Computed values

CaNb2O6 [C2/m]
functional: SG4
hole mass (harmonic mean over directions): 1.474 m_e

BeZn3Te2S2 [Cmm2]
functional: DFT (r2SCAN)
hole mass (harmonic mean over directions): 0.345 m_e
shear modulus (Hill average): 34.09 GPa
Young's modulus (Hill average): 87.01 GPa
highest zone-centre vibration of the computed cell: 466.7 cm⁻¹
energy of mixing from BeZn3Te4 and BeZn3S4 in the P-43m structure: 75.04 meV/atom
Poisson's ratio (Hill average): 0.276

Tl2TeCl2Br4 [C2/m]
functional: DFT-PBEsol
hole mass (harmonic mean over directions): 3.726 m_e

SiC [R3m], sheet, 3 layers
functional: rVV10
hole mass (harmonic mean over directions): 0.940 m_e

MgCd3HgSeTe4 [P1]
functional: GLLB-SC
hole mass (harmonic mean over directions): 0.245 m_e

CaMg2AsP [Cmmm]
functional: DFT (r2SCAN)
remark: doubtful
hole mass (harmonic mean over directions): 0.441 m_e

Rb2CaZn2Se4 [C2/m]
functional: DFT (LDA)
remark: doubtful
hole mass (harmonic mean over directions): 0.761 m_e

HfTeSe4 [C2/m], sheet, 2 layers
functional: optB88-vdW
hole mass (harmonic mean over directions): 0.192 m_e

Sr2MgP2 [Cmc21]
functional: DFT (r2SCAN)
hole mass (harmonic mean over directions): 0.640 m_e
shear modulus (Hill average): 31.00 GPa
Young's modulus (Hill average): 76.40 GPa
Poisson's ratio (Hill average): 0.232
longitudinal speed of sound in a polycrystal: 5.251 km/s
transverse speed of sound in a polycrystal: 3.102 km/s

Ba3SrSeTe3 [Amm2]
functional: DFT-PBEsol
hole mass (harmonic mean over directions): 0.396 m_e
shear modulus (Hill average): 19.64 GPa
Young's modulus (Hill average): 49.54 GPa
energy of mixing from Ba4SeTe3 and Sr4SeTe3 in the Cmmm structure: 11.76 meV/atom
Poisson's ratio (Hill average): 0.261
longitudinal speed of sound in a polycrystal: 3.438 km/s

MgCd3ZnTe5 [R3m]
functional: DFT-PBEsol
hole mass (harmonic mean over directions): 0.194 m_e
shear modulus (Hill average): 14.49 GPa
Young's modulus (Hill average): 38.95 GPa
elastic constant C11: 64.39 GPa
elastic constant C12: 31.26 GPa

WZ AlAs
functional: DFT-PBEsol
hole mass (harmonic mean over directions): 0.290 m_e
median energy of the optical transitions: 4.201 eV

In3BNP3 [Cm]
functional: TPSS
remark: doubtful: the gap is so narrow that the bands may be inverted
hole mass (harmonic mean over directions): 0.314 m_e

BeTlSbCl6 [P3], freestanding sheet, 2 layers
functional: rev-vdW-DF2
hole mass (harmonic mean over directions): 5.614 m_e

CaTl2PbBr6 [R3]
functional: DFT-PBEsol
remark: doubtful
hole mass (harmonic mean over directions): 2.039 m_e

RbLi2AcBi2 [P-3m1]
functional: DFT-PBEsol
hole mass (harmonic mean over directions): 0.180 m_e
shear modulus (Hill average): 17.77 GPa
Young's modulus (Hill average): 42.37 GPa
elastic constant C11: 60.09 GPa
elastic constant C12: 5.66 GPa

Sr3SeTe2 [Immm]
functional: mBEEF
hole mass (harmonic mean over directions): 0.465 m_e

MgCu2SiS2Se2 [Fmm2]
functional: DFT (r2SCAN)
hole mass (harmonic mean over directions): 0.574 m_e
shear modulus (Hill average): 29.22 GPa
Young's modulus (Hill average): 77.36 GPa
Poisson's ratio (Hill average): 0.324
longitudinal speed of sound in a polycrystal: 5.205 km/s
transverse speed of sound in a polycrystal: 2.657 km/s

RbCdInIBr5 [P1]
functional: hybrid DFT (HSE06)
remark: doubtful
hole mass (harmonic mean over directions): 2.725 m_e

Ti4NiPt3Ge4 [P-43m]
functional: HISS
hole mass (harmonic mean over directions): 0.574 m_e
shear modulus (Hill average): 81.60 GPa
Young's modulus (Hill average): 212.8 GPa
highest zone-centre vibration of the computed cell: 316.0 cm⁻¹
energy of mixing from TiPtGe and TiNiGe in the F-43m structure: 17.54 meV/atom
Poisson's ratio (Hill average): 0.304

TiMnO4 [P2/c]
functional: DFT (LDA)
remark: not the ground state
hole mass (harmonic mean over directions): 1.791 m_e
largest spin moment on one atom: 2.816 μB

Mg2Pb3S3Se2 [R3m]
functional: DFT (r2SCAN)
hole mass (harmonic mean over directions): 0.264 m_e

Ge2Sn2Se3Te [Amm2]
functional: HISS
hole mass (harmonic mean over directions): 0.157 m_e

Al3BAsP3 [Cm]
functional: DFT (r2SCAN)
hole mass (harmonic mean over directions): 0.301 m_e
shear modulus (Hill average): 61.34 GPa
Young's modulus (Hill average): 152.1 GPa
energy of mixing from Al3BAs4 and Al3BP4 in the Cm structure: -25.51 meV/atom
Poisson's ratio (Hill average): 0.240
Vickers hardness (empirical estimate): 9.262 GPa

In2Al2GaP3S3 [Pmm2]
functional: TASK
hole mass (harmonic mean over directions): 1.288 m_e

CuI [P-3m1]
functional: r2SCAN+D3(BJ)
hole mass (harmonic mean over directions): 0.729 m_e
experiment: CuI (γ, F-43m): hole mass = 1.4 m_e

BiAl3O6 [C2]
functional: DFT (LDA)
remark: doubtful
hole mass (harmonic mean over directions): 2.515 m_e

SrCaSeS3 [Aem2]
functional: DFT (r2SCAN)
hole mass (harmonic mean over directions): 0.487 m_e
shear modulus (Hill average): 32.27 GPa
Young's modulus (Hill average): 80.70 GPa
energy of mixing from SrCaSe4 and SrCaS4 in the P4/nbm structure: 13.81 meV/atom
Poisson's ratio (Hill average): 0.250
longitudinal speed of sound in a polycrystal: 5.206 km/s

PbMgAsO4F [C2/c]
functional: hybrid DFT (HSE06)
hole mass (harmonic mean over directions): 1.867 m_e

Cs2Au4AsP [Amm2]
functional: DFT (r2SCAN)
remark: doubtful
hole mass (harmonic mean over directions): 0.608 m_e

BaAu2SnSe3S [P1]
functional: DFT (r2SCAN)
hole mass (harmonic mean over directions): 0.591 m_e
energy of mixing from BaAu2SnS4 and BaAu2SnSe4 in the I222 structure: 3.281 meV/atom

Cs5CuBi2 [R-3m]
functional: DFT-PBEsol
hole mass (harmonic mean over directions): 0.745 m_e
shear modulus (Hill average): 4.33 GPa
Young's modulus (Hill average): 11.70 GPa
elastic constant C11: 23.96 GPa
elastic constant C12: 10.53 GPa
elastic constant C13: 4.13 GPa